Compound & Symmetry & Theory & Remark & net spin moment [μB per atom] \\
\hline
nitrosyl fluoride & No. 19 & rev-vdW-DF2 & - & 0.00 \\
Ni4Si & No. 87 & DFT-r2SCAN & the magnetic order is undecided & 0.00 \\
Sc4TiN5 & I4/mmm & r2SCAN+rVV10 & - & 0.00 \\
SbSiTe3 & No. 148 & r2SCAN+D3 & - & 0.00 \\
cubic perovskite strontium metasilicate & - & DFT-r2SCAN & - & 0.00 \\
ditungsten nitride & No. 141 & rev-vdW-DF2 & - & 0.00 \\
SnPd2Ca2 & No. 15 & DFT-r2SCAN & - & 0.00 \\
CoTa4C2 & No. 63 & revTPSS & - & 0.00 \\
C40 vanadium disilicide & No. 181 & r2SCAN+rVV10 & the magnetic order is undecided & 0.06 \\
GaHg2AgS4 & No. 121 & DFT-HSE06 & - & 0.00 \\
LuMg2Ir & Cmcm & DFT-r2SCAN & - & 0.00 \\
V2FeAgO7 & No. 2 & DFT-r2SCAN & - & 0.00 \\
GaMg2SbN4 & No. 31 & DFT-HSE06 & - & 0.00 \\
GaScO3 & No. 185 & DFT-HSE06 & - & 0.00 \\
SnRh2Sb & No. 26 & r2SCAN+rVV10 & - & 0.00 \\
V3BaO8 & No. 11 & r2SCAN+U & - & 0.00 \\
V3MoO6 & R3 & DFT-r2SCAN & - & 0.00 \\
In3Ba7O2 & No. 139 & r2SCAN+rVV10 & - & 0.00 \\
ordered Sc1.5In0.5N & No. 194 & DFT-HSE06 & - & 0.00 \\
gold & No. 223 & DFT-r2SCAN & - & 0.00 \\
CaGe2O3 & No. 62 & r2SCAN+rVV10 & - & 0.00 \\
CuIn2AsTe2 & Imm2 & r2SCAN+rVV10 & - & 0.00 \\
Ni3Cu & I4/mmm & DFT-r2SCAN & - & 0.48 \\
BeHCl & No. 36 & HSE06+D3 & - & 0.00 \\